First-principles data

According to harmonic transition-state theory on optB88-vdW//rev-vdW-DF2, the reaction SiH3CH3* → SiH2CH3* + H* on Ni/Si-terminated NiSi(111) precovered with 2.6 PF3 per nm² (1.16 nm² cell) (remark: the same calculation in rev-vdW-DF2 missed its lab check on clean surfaces' barriers; the layer rearranges into a higher form than its reference, and a lower one may exist) has a log10(k_rev/s⁻¹) at 300 °C, per site at unit coverages of -2.0. According to ωB97M-V//ωB97X-D3(BJ), the gas-phase dissociative ionization e⁻ + Ti(NH2)(NMe2)2 → Ti(NH2)(NMe2) + NMe2⁺ (rearranged) + 2 e⁻ (remark: not checked against measurements; a structure keeps a stray imaginary mode) has a minimum energy thermochemically required for the reaction at 0 K of 9.29 eV. At the DD-r2SCAN level, Ga-site Ca in monoclinic gallium oxide (Ga site with 6 O ligands, mean bond length 2.00 Å, net spin moment 1 μB when the charge is 0 and 0 μB when it is -1) shows a transition level ε(0/-) measured from the VBM of 1.56 eV and a transition level ε(0/-) measured down from the CBM of 3.98 eV. At the DFT (r2SCAN) level, an O vacancy near the interface of amorphous Hf0.5Zr0.5O2 on amorphous SiO2 (1.2 Å into the amorphous Hf0.5Zr0.5O2 from interface 1, total charge 0, reaction: the O vacancy + H2 → 2 H on its cations) (remark: one path at one site in one model; the H2 is bound to the site; not checked against measurements) shows an energy of the transition state relative to the final state of 1.90 eV.